Simulation summary

Nb1 Pt1 Ta3 (Cm, #8)
functional: r2SCAN
volume: 17.4 Å³ per atom